Computed values

monoclinic La2Ir2Al2Ga (space group C2/m)
functional: DFT (LDA)
density of electronic states g(E) within roughly 0.4 eV on either side of the Fermi level: 0.610 states/eV per atom

YZrN2 (space group P4/mmm), In substituting for Y, 1 in 8
functional: SCAN+rVV10
remark: doubtful: it includes the strain energy of another functional's geometry
ΔE_sub: 4.74 eV

BaSrPtZn (space group R3m), Mg substituting for Sr, 1 in 7
functional: AM05
density of electronic states g(E) within roughly 0.4 eV on either side of the Fermi level: 0.584 states/eV per atom

monoclinic ordered Li2SiTe0.5Se2S0.5 (space group Cm)
functional: DFT-r2SCAN
electron band mass: 0.62 mₑ

hexagonal Co2AgAl (11-20) (space group P-6m2), d_slab = 8.0 Å
functional: DFT-HSE06
remark: doubtful: the run may have ended in a false, metastable or unconverged electronic or spin state
magnetic moment: 0.92 μB per atom

CaRuCuSi2, (100) film, about 8 Å thick, with Mg for the outermost Ca
functional: DFT-PBEsol
density of electronic states g(E) within roughly 0.2 eV on either side of the Fermi level: 0.637 states/eV per atom

CsAgRuBr6 (space group P312)
functional: PET-OMat-S (machine-learned potential)
bulk modulus: 11 GPa

orthorhombic InCu3O2 (space group Ibam)
functional: AM05+U
density of electronic states g(E) within roughly 0.4 eV on either side of the Fermi level: 0.098 states/eV per atom

tetragonal ZrPd6Ga (space group P4/mmm), Ag atom occupying a Pd lattice site (next to 2 Ga, 8 Pd and 2 Zr), site fraction 1/24
functional: DFT-r2SCAN
ΔE_sub: 0.59 eV

rhombohedral Sc5C (space group R-3m), B atom occupying a C lattice site, site fraction 1/4
functional: DFT-r2SCAN
cell parameter a: 3.343 Å
c: 40.85 Å
average distance from the impurity site to the 6 nearest atoms: 2.333 Å
change in cell volume per atom: 1.788 %

trigonal Rh3Zn2Sb (11-20) (space group P-3m1), d_slab = 6.5 Å
functional: WC
remark: doubtful: it includes the strain energy of another functional's geometry
surface energy per unit area: 1.61 J/m2

monoclinic AgCdGaTe3 (010) (space group Cm), d_slab = 6.7 Å
functional: DFT-PBEsol
surface energy per unit area: 0.28 J/m2

Pt2Te (space group C2/m), Pd substituting for Pt (8-fold site), 1 in 24
functional: PET-OMAD-S (machine-learned potential)
remark: doubtful: it relaxed to a cell whose proportions differ from the given one's by over 8%
ΔE_sub: -0.42 eV

monoclinic ScBiGa4Al2N8 (space group Pm)
functional: MACE-MPA-0 (machine-learned potential)
S-wave velocity of the polycrystalline material: 3.259 km s⁻¹
θ_D from elastic constants: 465.7 K

rhombohedral perovskite lanthanum gallium oxide, P atom occupying an O lattice site, dopant: P, 16.7%
functional: DD-RSH-CAM
total spin moment per cell: 1 μB
maximum atom-resolved spin moment: 0.345 μB

tetragonal SrZnSbF (space group P4/nmm), neutral antisite Zn on the Sb sublattice, 32-site supercell
functional: DFT-r2SCAN
average outward relaxation of the first-neighbor shell around the defect: -0.129 Å
largest host-atom relaxation distance: 0.151 Å